Calculated properties

Q: What does HSE give for a near-interface Ga dangling bond (three N neighbours) with an extra H, Si₃N₄ on polar-face Al₀.₂₅Ga₀.₇₅N (in Al₀.₂₅Ga₀.₇₅N, 0.6 Å from the metal-polar Al₀.₂₅Ga₀.₇₅N(0001)/Si₃N₄ interface (no. 1)) (remark: one site in one model; a lower structure may be missing; a form with H as a separate proton is probably lower; not checked against measurements)?
A: The binding energy (positive if bound) relative to interstitial H 5.8 Å into the Al0.25Ga0.75N (Fermi level at the VBM of Al0.25Ga0.75N) is -3.43 eV.

Q: What does r2SCAN+rVV10 give for the etch step *PH + HF(g) → F (on 1 Ga) + *PH-H (HF splitting its H-F bond; once the site has reacted with 1 HF) on bare GaP(110) (1.25 nm² cell)?
A: The Bader charge of the reacting Ga atom at the transition state is 1.07 e, the Bader charge of the reacting P atom at the transition state is -0.06 e, the Bader charge of the reacting F atom at the transition state is -0.73 e and the Bader charge of the reacting H atom at the transition state is 0.48 e.

Task: estimate the r2SCAN+rVV10 result for the reaction N2(g) → N2* (addition to dangling bonds; one N atom bonds to each site) at the two atoms of one dimer (bare Si and bare Si) on otherwise H-covered 2×1 surface of 3C-SiC(001) (cell cross-section 1.52 nm² parallel to the surface).
Answer: zero-point correction to the reaction energy (from the separated reactants to the product) 0.07 eV

Q: What does PBEsol ΔSCF on r2SCAN+rVV10 geometries give for an F atom (in F3Ti; bonded to Ti; one of 3 alike) of the adsorbed product of the step N-H* + TiF4 → N-TiF3* + HF on NH-terminated TiN(111) (1 ML of NH on the sites of the next N layer) (at a coverage of 1.08/nm²) (remark: not checked against measurements; an idealized termination; the product may have lower forms)?
A: The core-level F 1s binding-energy shift (relative to F bonded to Ti in gaseous TiF4, after adding the adsorbate-free surface's work function) is -4.99 eV.

Task: estimate the r2SCAN on r2SCAN+rVV10 geometries result for the adsorbed product of the step O-H* + ZrCp(NMe2)3 → O-Zr(C5H5)(NMe2)2* + HNMe2 on ZrO₂(001) (monoclinic, hydroxylated, bridging OH at 7.5 nm⁻²) (at a coverage of 0.93/nm²) (remark: the product may have lower forms).
Answer: shift of the vacuum level by the adsorbate (relative to the adsorbate-free surface) -0.46 eV

Q: What does HSE06 ΔSCF on r2SCAN+rVV10 geometries give for an O atom (in OH; bonded to H, and to Ti of the surface) of the adsorbed product of the step H2O → OH* + H* (H2O dissociates at a bond to H) on bare TiO₂ rutile (110) surface (at a coverage of 0.87/nm²) (remark: not checked against measurements; the product may have lower forms)?
A: The core-level O 1s binding-energy shift (relative to O bonded to 2 H in gaseous H2O) is -2.79 eV.

Q: What does r²SCAN give for an In atom (bonded to 6 O; 3.66 Å from the defect) at an O vacancy holding one H (charge -1; as H on metal; the missing O was bonded to 4 In; nearest metals In at 1.6 Å, In at 2.0 Å, In at 2.3 Å, In at 2.7 Å and In at 3.8 Å) in amorphous phase of In-Ga-Zn-O with 4:1:1 cation stoichiometry (remark: not checked against measurements; a learned potential made the glass; it may ionize in a larger cell; metals trap two of the electrons, and in HSE06 such forms are almost never as stable as charge +1; without the cell's charged background, about 0.2 eV higher per unit of positive charge; with the core hole its sign may differ)?
A: The initial-state In 1s binding-energy shift (relative to its element's mean in the defect-free film) is -0.27 eV and the initial-state In 1s binding-energy shift (relative to the same atom without the defect) is -0.42 eV.

Q: What does ωB97X-D3(BJ) give for the transition state of the gas-phase protolysis SiBr(NH2)3 + NH3 → Si(NH2)4 + HBr (singlet path, step 1 of 2)?
A: The Si-Br distance (bond that the reaction breaks) is 2.46 Å, the Si-Br Mayer bond order (bond that the reaction breaks) is 0.81, the H-N distance (bond that the reaction breaks) is 1.02 Å, the H-N Mayer bond order (bond that the reaction breaks) is 0.96, the Si-N distance (bond that the reaction forms) is 2.06 Å and the Si-N Mayer bond order (bond that the reaction forms) is 0.57.